Task: estimate the HSE06 ΔSCF on r2SCAN+rVV10 geometries result for a Si atom (in C8H11O2Si; bonded to 2 O and C, and to Si of the surface) of the adsorbed product of the step Si-H* + SiPh(OMe)3 → Si-SiPh(OMe)2* + MeOH on H-terminated Si(100)-(2×1) (one H per dimer atom) (at a coverage of 0.85/nm²) (remark: its lab check passed, but had no case like this; the product may have lower forms).
Answer: core-level Si 2p3/2 binding energy (from the vacuum level of the adsorbate-free surface, calibrated to one measured line) 105.62 eV and core-level Si 2p3/2 binding-energy shift (relative to the substrate's own line) 1.71 eV

Task: estimate the PBEsol ΔSCF on r2SCAN+rVV10 geometries result for a Si atom (in C4H12NSi; bonded to 2 H and N, and to O of the surface) of the adsorbed product of the step O-H* + SiH2(NEt2)2 → O-SiH2(NEt2)* + HNEt2 on OH-terminated amorphous SiO₂ (4.1 OH nm⁻²) (at a coverage of 0.69/nm²) (remark: its lab check passed, but had no case like this; one small patch, and a learned potential made the glass; the surface is metastable, as it has a lower form; the product may have lower forms).
Answer: core-level Si 2p3/2 binding energy (from the vacuum level of the adsorbate-free surface, calibrated to one measured line) 107.32 eV and core-level Si 2p3/2 binding-energy shift (relative to the substrate's own line) -1.27 eV

Q: What does r2SCAN ΔSCF on r2SCAN+rVV10 geometries give for a surface Si atom (bonded to 4 Ni and Si, and to Cl of the adsorbate; 0.1 Å above the adsorbate-free surface's top heavy atom) beside intact adsorbed MoOCl4 on clean (010) face of orthorhombic NiSi (Pnma, shortest axis b) (at a coverage of 0.89/nm²) (remark: its lab check passed, but had no case like this; the thin slab distorts; the surface is metastable, as it has a lower form; at best metastable, as a reacted form is lower)?
A: The core-level Si 2p3/2 binding energy (from the Fermi level, calibrated to one measured line) is 99.85 eV, the core-level Si 2p3/2 binding-energy shift (relative to the substrate's own line) is 0.29 eV, the initial-state part of the Si 2p3/2 shift (relative to the substrate's own line) is 0.21 eV and the final-state (screening) part of the Si 2p3/2 shift (relative to the substrate's own line) is 0.08 eV.